First-principles data

wittichenite BiCu₃S₃
functional: a fit to the RPA's screening (on r2SCAN's bands)
screening parameter: 1.29 Å⁻¹

Mg2NiWO6 in R3
functional: r2SCAN+U+rVV10
cell volume per atom: 10.3 Å³/atom

tetragonal BaLaCuO₂(BO₃) in P4bm
functional: r2SCAN
heat of formation: -2.73 eV/atom

B2 ZrRu in Pm-3m, (211) surface
functional: r2SCAN
workfunction: 3.30 eV

orthorhombic NaPb₄S₅ in Immm
functional: r2SCAN+rVV10
transport spin polarization (negative if minority spins dominate): 0.00 %
r.m.s. velocity on the Fermi surface: 4.02 10⁵ m/s
lowest Drude plasma frequency in any crystal direction: 1.58 eV
ρλ: 35.2 10⁻¹⁶ Ω m²
ρλ along the best axis: 18.3 10⁻¹⁶ Ω m²
(ρλ)_max (worst axis): 75.3 10⁻¹⁶ Ω m²

orthorhombic In₅Te₃ in Cmcm
functional: r2SCAN+rVV10
net magnetic moment μ: 0.00 μB/atom

Ra3Ga3N5 in C2/c
functional: HSE06
calculated direct band gap: 1.97 eV

hexagonal ZnS (101̄1) in P6₂22
functional: r2SCAN+rVV10
remark: perhaps lowered by a distortion
surface energy σ: 0.68 J m⁻²